Calculated properties

WC run on cubic MgYPdRh (space group F-43m) (remark: doubtful: the average over energy may be far from the value at the Fermi level itself, and can even change the other way) finished: mean density of states in a window of roughly ±0.2 eV centred on E_F = 0.480 states/eV per atom
HSE06 run on hexagonal SrHgSn (space group P6_3mc), +2% uniaxial deformation along [0001], cell otherwise fixed finished: mean density of states in a window of roughly ±0.2 eV centred on E_F = 0.096 states/eV per atom, energy difference ΔE with respect to the unstrained lattice = 1.171 meV per atom, σ (uniaxial, tension positive) = 0.559 GPa
LAK run on rhombohedral ordered Sn0.1Ge0.9 (space group R3m) finished: mean density of states in a window of roughly ±0.2 eV centred on E_F = 0.014 states/eV per atom
BLYP run on full-Heusler TiCo2Si finished: mean density of states in a window of roughly ±0.2 eV centred on E_F = 0.324 states/eV per atom, mean Fermi velocity ⟨v_F⟩ = 3.052 10⁵ m/s, spin polarization P close to the Fermi level = 70.16 %, highest spin moment of any atom = 1.013 Bohr magnetons